Task: estimate the HSE06 result for RbTl2NbSe4 (rubidium thallium niobium selenide) [I-42m] (external pressure of 1 GPa).
Answer: calculated smallest direct gap 2.700 eV

Task: estimate the r²SCAN+D3(BJ) result for ZrSn2S4Se2 [P3m1] (-1.5% uniaxial strain along [11-20]).
Answer: calculated smallest direct gap 1.404 eV